## near-interface oxygen vacancy in a-HfO2/a-In2O3, at a depth of 1.7 Å in amorphous HfO2 from interface 2, with 3 Hf and 1 In nearest neighbors
r2SCAN results
remark: one site in one model; shallow levels aren't counted; a nearby site is lower; a lower state of another sort isn't counted; a lower structure may be missing
stable charge state q for any EF in the a-In2O3 gap: 2 e